Computed values

HfZrO$_{4}$ in Pc, pair made of an aluminum-for-hafnium substitution and an oxygen-site vacancy (AlHf–VO), polar orthorhombic phase, Hf and Zr in alternate (001) planes, charge 0, spin 1/2, on the O site with 2 Hf and 2 Zr at a mean 2.19 Å, about C1 symmetry, nucleus: O with 2 Hf at 2.14 to 2.21 Å and 2 Zr at 2.14 to 2.26 Å, 2.21 Å from the atom with the most spin / r2SCAN on HSE06 geometries / oxygen-17 quadrupole coupling constant (QCC) -1.46 MHz / net spin within the atom's Voronoi cell 0.056 electrons
monoclinic HfO$_{2}$ in P2$_{1}$/c, pair made of a hafnium-site vacancy and an oxygen-site vacancy (VHf–VO), charge -1, spin 1/2, on the O site with 3 Hf at a mean 2.08 Å, about C1 symmetry, nucleus: O with 3 Hf at 2.05 to 2.15 Å, 2.59 Å from the atom with the most spin / r2SCAN on HSE06 geometries (remark: this charge is never the stable one) / oxygen-17 quadrupole coupling constant (QCC) 0.99 MHz / net spin within the atom's Voronoi cell 0.051 electrons
alpha-Al$_{2}$O$_{3}$, pair made of a magnesium-for-aluminum substitution and an interstitial hydrogen atom (Mg$_{Al}$–H$_{i}$), charge -1, spin 1/2, about C3 symmetry, nucleus: O with 3 Al at 1.82 to 1.91 Å and 1 Mg at 1.99 Å, 2.1 Å from the atom with the most spin, mean of 3 alike / HSE06 (remark: this charge is never the stable one; the sign means little, as η is near 1) / oxygen-17 quadrupole coupling constant (QCC) 2.19 MHz / electric field gradient asymmetry parameter 0.93
α-quartz SiO$_{2}$, silver-for-silicon substitution (AgSi), charge -2, spin 1/2, about C2 symmetry, nucleus: O with 1 Si at 1.55 Å and 1 Ag at 2.19 Å, 2.19 Å from the atom with the most spin, mean of 2 alike / r2SCAN on HSE06 geometries / oxygen-17 quadrupole coupling constant (QCC) -2.88 MHz / net spin within the atom's Voronoi cell 0.089 electrons
β-Ga$_{2}$O$_{3}$, pair made of an oxygen interstitial and an oxygen interstitial (O$_{i}$–O$_{i}$), charge +1, spin 1/2, about C1 symmetry, nucleus: O with 1 O at 1.43 Å and 1 Ga at 1.86 Å, part of the defect, 2.53 Å from the atom with the most spin / r2SCAN on HSE06 geometries (remark: this charge is never the stable one) / oxygen-17 quadrupole coupling constant (QCC) -19.3 MHz / net spin within the atom's Voronoi cell 0.025 electrons
Si2N2O in Cmc21, B on Si's site next to interstitial H, charge -1, spin 1/2, about C1 symmetry, nucleus: O with 2 Si at 1.62 Å, 2.49 Å from the atom with the most spin / r2SCAN on HSE06 geometries (remark: this charge is never the stable one) / oxygen-17 quadrupole coupling constant (QCC) -5.17 MHz / net spin within the atom's Voronoi cell 0.019 electrons
rutile TiO$_{2}$ in P4$_{2}$/mnm, titanium-site vacancy (VTi), charge -3, spin 1/2, about C1 symmetry, nucleus: O with 3 Ti at 1.94 to 2.00 Å, 2.45 Å from the atom with the most spin / r2SCAN on HSE06 geometries (remark: this charge is never the stable one) / oxygen-17 quadrupole coupling constant (QCC) 1.50 MHz / net spin within the atom's Voronoi cell 0.131 electrons
monoclinic ZrO$_{2}$, pair made of a nitrogen-for-oxygen substitution and an interstitial hydrogen atom (N$_{O}$–H$_{i}$), charge +1, spin 1/2, on the O site with 3 Zr at a mean 2.09 Å, about C1 symmetry, nucleus: O with 3 Zr at 2.07 to 2.15 Å, 2.67 Å from the atom with the most spin / r2SCAN on HSE06 geometries (remark: this charge is never the stable one) / oxygen-17 quadrupole coupling constant (QCC) 0.69 MHz / net spin within the atom's Voronoi cell 0.019 electrons
C-type Y$_{2}$O$_{3}$, pair made of an oxygen-site vacancy and an oxygen-site vacancy (VO–VO), charge +1, spin 1/2, about C2 symmetry, nucleus: O with 4 Y at 2.24 to 2.32 Å, 4.5 Å from the atom with the most spin, mean of 2 alike / r2SCAN on HSE06 geometries / oxygen-17 quadrupole coupling constant (QCC) -0.67 MHz / net spin within the atom's Voronoi cell 0.027 electrons
InGaZnO$_{4}$ in P2/m, pair made of an aluminum-for-zinc substitution and an indium-site vacancy (AlZn–VIn), Ga and Zn ordered in rows, charge -1, spin 1/2, on the In site with 6 O at a mean 2.19 Å, about Cs symmetry, nucleus: O with 1 Zn at 2.02 Å and 2 In at 2.22 to 2.23 Å, with the most spin / r2SCAN on HSE06 geometries / oxygen-17 quadrupole coupling constant (QCC) -12.3 MHz / net spin within the atom's Voronoi cell 0.805 electrons
HfSiO$_{4}$ in I4$_{1}$/amd, pair made of an oxygen-site vacancy and a silicon-site vacancy (VO–VSi), charge -1, spin 1/2, about C1 symmetry, nucleus: O with 2 Hf at 2.05 to 2.13 Å and 1 O at 2.22 Å, with the most spin / r2SCAN on HSE06 geometries (remark: this charge is never the stable one) / oxygen-17 quadrupole coupling constant (QCC) -14.1 MHz / net spin within the atom's Voronoi cell 0.837 electrons
wurtzite ZnO in P6$_{3}$mc, ruthenium-for-zinc substitution (RuZn), charge +3, spin 1/2, about Cs symmetry, nucleus: O with 1 Ru at 1.77 Å and 2 Zn at 2.17 Å, 1.77 Å from the atom with the most spin / DD-PBE0 on HSE06 geometries (remark: the sign means little, as η is near 1) / oxygen-17 quadrupole coupling constant (QCC) -4.38 MHz